First-principles data

HSE12s run on monoclinic AgBO2 (space group C2/m, no. 12) finished: volume per atom = 12.6 A^3/atom
GGA-PBEsol run on orthorhombic ordered Sn0.125Ge0.125Si0.75 (space group Pmm2, no. 25), P = 3 GPa finished: volume per atom = 21.2 A^3/atom
GGA-PBEsol run on Sn3Ge3S3TeSe2 (space group Cm) finished: volume per atom = 23.6 A^3/atom
rigid-ion Morse (force field) run on TiSiO4 (space group I-4) finished: volume per atom = 20.0 A^3/atom
GGA-PBEsol run on cubic ordered Mg0.25Cd0.75O (space group P-43m, no. 215), [110] axis strained uniaxially by -1.5% finished: volume per atom = 14.9 A^3/atom
PET-MAD-S 1.6+D3(BJ) (machine-learned potential) run on monoclinic Be2Mg2Se3S (space group Cm, no. 8) finished: volume per atom = 20.2 A^3/atom
r2SCAN+D3(BJ) run on tetragonal Zr3Se2 (space group I4/mmm, no. 139) finished: volume per atom = 21.5 A^3/atom
GGA-PBEsol run on monoclinic CsK2Rb2F5 (space group C2/m, no. 12), [001] axis strained uniaxially by -3% finished: volume per atom = 21.3 A^3/atom